Calculated properties

Crystal & Symmetry & System & experiment & Theory & Remark & Result \\
\hline
Zr3WGe3Si5 & P2 & +4.5% shear strain between [010] and [100] & - & LDA & - & density of electronic states g(E) within roughly 0.4 eV on either side of the Fermi level 0.292 states/eV per atom \\
Nb$_{2}$RuIrO$_{8}$ & Cmmm, #65 & +3% uniaxial deformation along [010], cell otherwise fixed & - & PBE & - & density of electronic states g(E) within roughly 0.4 eV on either side of the Fermi level 0.481 states/eV per atom; spin polarisation near the Fermi level -27.73 %; max. atomic spin moment m$_{s}$ 0.735 Bohr magnetons; E(ε) − E(0) 12.44 meV/atom; longitudinal stress in uniaxial tension (+) or compression (−) 11.45 GPa \\
TaTi3S8 & P-3m1 & on the lattice of TaTi3Se8 & - & LDA & - & density of electronic states g(E) within roughly 0.4 eV on either side of the Fermi level 0.307 states/eV per atom \\
W$_{2}$GeSiO$_{8}$ & P3m1, #156 & - & - & PBEsol & - & density of electronic states g(E) within roughly 0.4 eV on either side of the Fermi level 0.258 states/eV per atom \\
Hf$_{3}$NbO$_{8}$ & Pm-3m, #221 & +1.5% equibiaxial strain in (001) & - & PBEsol & doubtful: the average over energy may be far from the value at the Fermi level itself, and can even change the other way & density of electronic states g(E) within roughly 0.4 eV on either side of the Fermi level 0.327 states/eV per atom \\
NbW$_{3}$S$_{8}$ & P-6m2, #187 & -1% equibiaxial strain in (0001) & - & LDA & - & density of electronic states g(E) within roughly 0.4 eV on either side of the Fermi level 0.186 states/eV per atom; E(ε) − E(0) 3.442 meV/atom; avg. in-plane stress (+ = tension) -3.219 GPa \\
LaRu$_{4}$P$_{12}$ & Im-3, #204 & +1% uniaxial deformation along [001], cell otherwise fixed & - & PBEsol & - & density of electronic states g(E) within roughly 0.4 eV on either side of the Fermi level 0.214 states/eV per atom; E(ε) − E(0) 1.451 meV/atom; longitudinal stress in uniaxial tension (+) or compression (−) 3.037 GPa \\
Ta$_{3}$Hf$_{4}$ZrSi$_{8}$ & Pmm2, #25 & - & - & r²SCAN+D3(BJ) & - & density of electronic states g(E) within roughly 0.4 eV on either side of the Fermi level 0.437 states/eV per atom \\
HfTaSi & Pnma, #62 & - & - & PBE & - & density of electronic states g(E) within roughly 0.4 eV on either side of the Fermi level 0.511 states/eV per atom \\
YBCO (YBa2Cu3O7) & - & -4.5% biaxial strain in the (010) plane & - & r²SCAN+rVV10 & - & density of electronic states g(E) within roughly 0.4 eV on either side of the Fermi level 0.277 states/eV per atom \\
HfTi$_{6}$N$_{7}$ & I4/mmm, #139 & -1% equibiaxial strain in (001) & - & r²SCAN & - & density of electronic states g(E) within roughly 0.4 eV on either side of the Fermi level 0.402 states/eV per atom; E(ε) − E(0) 4.328 meV/atom; avg. in-plane stress (+ = tension) -7.185 GPa \\
Hf$_{5}$ZrN$_{6}$ & P2/m, #10 & [010] axis strained uniaxially by +0.5% & - & r²SCAN & - & density of electronic states g(E) within roughly 0.4 eV on either side of the Fermi level 0.292 states/eV per atom; E(ε) − E(0) 0.308 meV/atom; longitudinal stress in uniaxial tension (+) or compression (−) 1.833 GPa \\
Tl$_{5}$Te$_{3}$ & I4/mcm, #140 & +1% equibiaxial strain in (100) & - & PBEsol & - & density of electronic states g(E) within roughly 0.4 eV on either side of the Fermi level 0.334 states/eV per atom; E(ε) − E(0) 1.054 meV/atom; avg. in-plane stress (+ = tension) 0.547 GPa \\
Mn$_{3}$SnN & P-4m2, #115 & - & Mn3SnN (T1 tetragonal (c/a > 1)): ordered moment 3.5 μB (for Mn, Mn(III) site, approximate, preliminary data, neutron diffraction) & PBEsol & - & density of electronic states g(E) within roughly 0.4 eV on either side of the Fermi level 0.910 states/eV per atom; max. atomic spin moment m$_{s}$ 2.210 Bohr magnetons \\
Ti$_{2}$Pt$_{3}$Se$_{10}$ & P-3m1, #164 & - & - & vdW-DF-C09 & - & density of electronic states g(E) within roughly 0.4 eV on either side of the Fermi level 0.299 states/eV per atom \\
WNb$_{2}$VO$_{8}$ & Pm, #6 & [100] axis strained uniaxially by +1.5% & - & PBEsol & doubtful & density of electronic states g(E) within roughly 0.4 eV on either side of the Fermi level 0.465 states/eV per atom \\
B2 MnAu & Pm-3m, #221 & - & MnAu (body-centred tetragonal, c/a < 1, P4/mmm): ordered moment 4.2 μB (for Mn) & AM05 & - & density of electronic states g(E) within roughly 0.4 eV on either side of the Fermi level 0.586 states/eV per atom; max. atomic spin moment m$_{s}$ 3.898 Bohr magnetons \\
ZrTi$_{6}$PtSi$_{8}$ & Pm, #6 & - & - & rSCAN & - & density of electronic states g(E) within roughly 0.4 eV on either side of the Fermi level 0.486 states/eV per atom \\
CoRu3Si8 & Pmmm & - & - & r²SCAN+rVV10 & - & density of electronic states g(E) within roughly 0.4 eV on either side of the Fermi level 0.349 states/eV per atom \\
Co3NiSi8 & C2/m & -3.6% uniaxial strain along [001], other dimensions held & - & PBE & - & density of electronic states g(E) within roughly 0.4 eV on either side of the Fermi level 0.265 states/eV per atom; E(ε) − E(0) 15.97 meV/atom; longitudinal stress in uniaxial tension (+) or compression (−) -11.24 GPa \\
ThCoGa$_{4}$ & Cmcm, #63 & - & - & PBEsol & - & density of electronic states g(E) within roughly 0.4 eV on either side of the Fermi level 0.418 states/eV per atom \\
MnFePtCo$_{9}$ & P3m1, #156 & +2% (0001) biaxial strain, out-of-plane dimension fixed & - & PBE & - & density of electronic states g(E) within roughly 0.4 eV on either side of the Fermi level 1.267 states/eV per atom; spin polarisation near the Fermi level -56.39 %; max. atomic spin moment m$_{s}$ 3.171 Bohr magnetons; avg. in-plane stress (+ = tension) 7.876 GPa \\
La$_{2}$Ru$_{6}$SiGe$_{3}$ & P-6m2, #187 & - & - & WC & - & density of electronic states g(E) within roughly 0.4 eV on either side of the Fermi level 0.879 states/eV per atom \\
In2GaBi3 & C222 & -1.6% biaxial strain in the (100) plane & - & PBEsol & - & density of electronic states g(E) within roughly 0.4 eV on either side of the Fermi level 0.382 states/eV per atom; avg. in-plane stress (+ = tension) -1.043 GPa \\
Fe6Co5Ni & Cmmm & +0.5% biaxial strain in the (001) plane & - & r²SCAN & - & density of electronic states g(E) within roughly 0.4 eV on either side of the Fermi level 0.617 states/eV per atom; spin polarisation near the Fermi level -56.60 %; max. atomic spin moment m$_{s}$ 3.101 Bohr magnetons; E(ε) − E(0) 0.363 meV/atom; avg. in-plane stress (+ = tension) 1.163 GPa \\
CoFe & Imma, #74 & - & CoFe (Pm-3m): ordered moment 2.9 μB (for Fe, ordered alloy, neutron diffraction and magnetometer) & PBEsol & - & density of electronic states g(E) within roughly 0.4 eV on either side of the Fermi level 1.405 states/eV per atom; spin polarisation near the Fermi level -10.63 %; max. atomic spin moment m$_{s}$ 2.244 Bohr magnetons; E − E(R-3m ordering) -6.500 meV/atom \\
Cu$_{4}$Mn$_{4}$PAs$_{3}$ & Amm2, #38 & - & - & PBEsol & not the ground state & density of electronic states g(E) within roughly 0.4 eV on either side of the Fermi level 0.665 states/eV per atom; spin polarisation near the Fermi level -12.10 %; max. atomic spin moment m$_{s}$ 2.756 Bohr magnetons \\
Li9Si4 & P63/mmc & on the lattice of Li9Ge4 & - & RPBE & - & density of electronic states g(E) within roughly 0.4 eV on either side of the Fermi level 0.216 states/eV per atom \\
Nb$_{3}$CrO$_{8}$ & Immm, #71 & - & - & PBE & - & density of electronic states g(E) within roughly 0.4 eV on either side of the Fermi level 0.365 states/eV per atom; spin polarisation near the Fermi level -32.48 %; max. atomic spin moment m$_{s}$ 2.665 Bohr magnetons \\
FePtB & Cm, #8 & - & - & r²SCAN & - & density of electronic states g(E) within roughly 0.4 eV on either side of the Fermi level 0.490 states/eV per atom; spin polarisation near the Fermi level -45.07 %; max. atomic spin moment m$_{s}$ 2.873 Bohr magnetons \\
MgAl$_{2}$ & Cmcm, #63 & - & - & PBE+D3(BJ) & - & density of electronic states g(E) within roughly 0.4 eV on either side of the Fermi level 0.393 states/eV per atom; E − E(I4/mmm ordering) 16.06 meV/atom \\
TiMoN$_{2}$ & P3m1, #156 & -4.5% (10-10) biaxial strain, out-of-plane dimension fixed & - & WC & - & density of electronic states g(E) within roughly 0.4 eV on either side of the Fermi level 0.376 states/eV per atom \\